DFT results

When ScSb in #194 (P = 1 GPa) is calculated with N12, the electronic density of states near the Fermi level (within about 0.2 eV) is 0.273 states/eV per atom and the mean carrier speed at the Fermi energy is 5.284 10⁵ m/s.
When Ni2CuSn in #139 (+2% biaxial strain in (001), no Poisson relaxation) is calculated with WC, the electronic density of states near the Fermi level (within about 0.2 eV) is 0.614 states/eV per atom and the mean carrier speed at the Fermi energy is 4.943 10⁵ m/s.
We ran HSE06 on MgPtPdSi in #47 and found that its electronic density of states near the Fermi level (within about 0.2 eV) is 0.319 states/eV per atom and its mean carrier speed at the Fermi energy is 8.715 10⁵ m/s.
When SrIrCuZn in #160 (uniaxial strain ∥ [1-100]: -1.5%, transverse dimensions constant) is calculated with mBEEF, the electronic density of states near the Fermi level (within about 0.2 eV) is 0.418 states/eV per atom and the mean carrier speed at the Fermi energy is 4.989 10⁵ m/s.
We ran BLYP on B2 NiMn in #221 (uniaxial strain ∥ [001]: +4.5%, transverse dimensions constant) and found that its electronic density of states near the Fermi level (within about 0.2 eV) is 0.732 states/eV per atom, its mean carrier speed at the Fermi energy is 3.440 10⁵ m/s, its spin polarization P close to the Fermi level is -59.02 %, its maximum local spin moment is 3.596 μB, its strain energy is 8.636 meV atom⁻¹ and its tension-positive uniaxial stress is 4.985 GPa.
When Sc4GeSe2S in #10 is calculated with r2SCAN, the electronic density of states near the Fermi level (within about 0.2 eV) is 0.402 states/eV per atom.
When Y3IrZn2 in #123 is calculated with BEEF-vdW, the electronic density of states near the Fermi level (within about 0.2 eV) is 0.718 states/eV per atom.
When Y3PdZn2 in P4/mmm is calculated with LDA, the electronic density of states near the Fermi level (within about 0.2 eV) is 0.708 states/eV per atom.
We ran r²SCAN+D3(BJ)-ATM on ZnSi in #166 (in the ZnAl lattice) and found that its electronic density of states near the Fermi level (within about 0.2 eV) is 0.369 states/eV per atom.
When SnCd3Se2Te2 in #160 is calculated with rVV10, the electronic density of states near the Fermi level (within about 0.2 eV) is 0.193 states/eV per atom.
We ran HSEsol on LiZrSe2 in #164 (uniaxial strain ∥ [0001]: +1.5%, transverse dimensions constant) and found that its electronic density of states near the Fermi level (within about 0.2 eV) is 0.345 states/eV per atom, its mean carrier speed at the Fermi energy is 6.053 10⁵ m/s, its strain energy is 1.341 meV atom⁻¹ and its tension-positive uniaxial stress is 1.407 GPa.
When PbSn in R-3m (-3% uniaxial strain along [1-100]) is calculated with PBEsol+SOC, the electronic density of states near the Fermi level (within about 0.2 eV) is 0.160 states/eV per atom.
When Ni8N in Fm-3m is calculated with HSE06, the electronic density of states near the Fermi level (within about 0.2 eV) is 0.375 states/eV per atom, the spin polarization P close to the Fermi level is -59.18 % and the maximum local spin moment is 0.859 μB.
When Ca2Au in I4/mmm is calculated with HSE06 (remark: doubtful), the electronic density of states near the Fermi level (within about 0.2 eV) is 0.596 states/eV per atom and the mean carrier speed at the Fermi energy is 5.973 10⁵ m/s.
When Ta3Ru in #123 is calculated with HSE06, the electronic density of states near the Fermi level (within about 0.2 eV) is 0.297 states/eV per atom and the mean carrier speed at the Fermi energy is 7.290 10⁵ m/s.
When Ge2SSeTe2 in #44 is calculated with N12, the electronic density of states near the Fermi level (within about 0.2 eV) is 0.583 states/eV per atom.
When MgPd5Te in #123 is calculated with MS-B86bl, the electronic density of states near the Fermi level (within about 0.2 eV) is 0.238 states/eV per atom.
When HfTiZn in P4/nmm is calculated with HSE06 (remark: doubtful: it relaxed to a cell whose proportions differ from the given one's by over 8%), the electronic density of states near the Fermi level (within about 0.2 eV) is 0.491 states/eV per atom, the GH is 45.42 GPa, the E_Hill is 118.3 GPa, the c11 is 138.6 GPa, the c12 is 89.19 GPa and the c13 is 74.02 GPa.
We ran BEEF-vdW on CuNiSn4 in #123 and found that its electronic density of states near the Fermi level (within about 0.2 eV) is 0.390 states/eV per atom.
We ran rev-vdW-DF2 on InGa4As2Sb3 in R3m and found that its electronic density of states near the Fermi level (within about 0.2 eV) is 0.032 states/eV per atom.
When WRuIr2 in #139 is calculated with WC, the electronic density of states near the Fermi level (within about 0.2 eV) is 0.694 states/eV per atom and the mean carrier speed at the Fermi energy is 4.588 10⁵ m/s.
When LaIrP in #194 is calculated with WC (remark: doubtful: the average over energy may be far from the value at the Fermi level itself, and can even change the other way), the electronic density of states near the Fermi level (within about 0.2 eV) is 0.831 states/eV per atom.
When Sc3InB4 in Pmmm is calculated with PBEsol, the electronic density of states near the Fermi level (within about 0.2 eV) is 0.381 states/eV per atom, the GH is 114.3 GPa, the E_Hill is 267.7 GPa, the polycrystalline Poisson's ratio ν (Hill average) is 0.171, the longitudinal wave speed cL in a polycrystal is 7.708 km/s and the polycrystalline shear wave velocity is 4.856 km/s.
We ran SG4 on RuAl3 in #164 and found that its electronic density of states near the Fermi level (within about 0.2 eV) is 0.560 states/eV per atom, its orientationally averaged unscreened plasma frequency is 7.041 eV, its ab-plane unscreened plasma frequency is 6.672 eV, its intraband plasma frequency ωp (E ∥ c) is 7.726 eV, its directionally averaged resistivity–mean free path product is 7.780 10⁻¹⁶ Ω m² and its ρλ perpendicular to the c-axis is 8.505 10⁻¹⁶ Ω m².
We ran PBEsol on TiHfIr2 in #123 (in the ScHfIr2 lattice) and found that its electronic density of states near the Fermi level (within about 0.2 eV) is 0.949 states/eV per atom, its mean carrier speed at the Fermi energy is 2.796 10⁵ m/s, its orientationally averaged unscreened plasma frequency is 4.623 eV, its ab-plane unscreened plasma frequency is 4.402 eV, its intraband plasma frequency ωp (E ∥ c) is 5.037 eV and its directionally averaged resistivity–mean free path product is 10.17 10⁻¹⁶ Ω m².
When MoPtNi2 in #119 is calculated with PBEsol, the electronic density of states near the Fermi level (within about 0.2 eV) is 0.784 states/eV per atom, the mean carrier speed at the Fermi energy is 3.036 10⁵ m/s, the GH is 108.7 GPa, the E_Hill is 288.2 GPa, the c11 is 349.1 GPa and the c12 is 245.6 GPa.
We ran PBEsol on Sr2CuO3 in Immm (+1.2% biaxial strain in the (001) plane) and found that its electronic density of states near the Fermi level (within about 0.2 eV) is 0.114 states/eV per atom, its strain energy is 2.346 meV atom⁻¹ and its average in-plane stress (tensile positive) is 2.151 GPa.
When CuInGe in #216 (in the LiInGe lattice) is calculated with r2SCAN, the electronic density of states near the Fermi level (within about 0.2 eV) is 0.245 states/eV per atom and the mean carrier speed at the Fermi energy is 9.240 10⁵ m/s.
When MgRuIrSn in #216 is calculated with r²SCAN+SOC, the electronic density of states near the Fermi level (within about 0.2 eV) is 0.335 states/eV per atom and the mean carrier speed at the Fermi energy is 7.319 10⁵ m/s.
When BSi2Bi in #122 is calculated with r2SCAN, the electronic density of states near the Fermi level (within about 0.2 eV) is 0.121 states/eV per atom, the GH is 60.44 GPa, the E_Hill is 147.6 GPa, the c11 is 156.3 GPa, the c12 is 50.13 GPa and the c13 is 60.64 GPa.
We ran HSEsol on Ti5CuAl4 in #123 and found that its electronic density of states near the Fermi level (within about 0.2 eV) is 0.560 states/eV per atom.
When IrB in #63 is calculated with LDA, the electronic density of states near the Fermi level (within about 0.2 eV) is 0.197 states/eV per atom and the mean carrier speed at the Fermi energy is 5.919 10⁵ m/s.